DFT results

monoclinic Bi2InSe4Cl (space group C2/m, #12) | r2SCAN+rVV10 shifted to the HSE06 gap | calculated onset above band gap: 0.36 eV | onset of direct absorption at 10 per μm: 2.50 eV | direct absorption at 589 nm: 1.4 per μm | efficiency of an ideal solar cell 0.5 μm thick by direct absorption: 17.1 %